monoclinic Cr3MnO8 in Cm, No. 8 by DFT (r2SCAN) -> largest single-site spin moment (m_max) 2.703 Bohr magnetons
tetragonal UNI in P4/nmm, No. 129 by rev-vdW-DF2+SOC -> largest single-site spin moment (m_max) 1.580 Bohr magnetons, maximum absolute m_orb over all atomic sites 1.696 Bohr magnetons
Sn2MnSe3S3 in Cm, +0.5% biaxial strain in the (001) plane by r²SCAN+rVV10 -> largest single-site spin moment (m_max) 3.367 Bohr magnetons
rhombohedral CoB2PbO6 in R-3, No. 148 by hybrid DFT (HSE06) -> largest single-site spin moment (m_max) 2.741 Bohr magnetons
trigonal dicesium hexachloroplutonate in P-3m1, No. 164 by HISS -> largest single-site spin moment (m_max) 3.934 Bohr magnetons
CaReF6 in R-3, -0.8% uniaxial strain along [0001] by DFT (LDA) -> largest single-site spin moment (m_max) 2.158 Bohr magnetons
tetragonal K3CrO8 in I-42m, No. 121 by LDA+U -> largest single-site spin moment (m_max) 1.224 Bohr magnetons
Tl2FeSe2 in Ibam, on the lattice of K2FeSe2 by HISS (remark: doubtful: it relaxed to a cell whose proportions differ from the given one's by over 8%) -> largest single-site spin moment (m_max) 3.658 Bohr magnetons